Calculated properties

With PBE0-D3(BJ)/SMD//B3LYP-D4, we obtain for H2O2 + Al(OH)2(NHAl(OH)2(H2O))(H2O) → Al(OH)2(OOH)(H2O) + Al(OH)2(NH2)(H2O) in aqueous solution (solutes in molecular (undissociated) form, 1 M in pure water, implicit solvation only) (remark: checked against only a few measurements) a free energy of reaction ΔGr (T = 25 °C) of -11.0 kJ mol⁻¹.

With RPBE//r2SCAN+rVV10, we obtain for the ligand transfer F* + GaCl3 → Cl* + GaFCl2, which hands Cl to a top Hf atom (originally bonded to 5 F and 3 O) on fluorinated monoclinic HfO2(-111), with 18.3 F per nm² (1.31 nm² cell) (remark: r2SCAN+rVV10 missed its lab check on barriers; a higher saddle may lie on the way; other bonds change too; the starting site has a lower form; the surface is metastable, as it has a lower form) an Ea from the adsorbed state of 0.84 eV, a transition state energy with respect to the separated reactants of 1.24 eV, a reverse barrier height referenced to the adsorbed products of 0.23 eV and an overall barrier including desorption (largest rise from any state to a later one) of 1.24 eV.